First-principles data

CsSnF3 (Pnma) was studied in PET-MAD-S 1.6 (machine-learned potential), where its energy of formation equals -2.72 eV/atom. Ta4NbFe (#12) was studied in HSE06, where its volume equals 17.1 Å³/atom.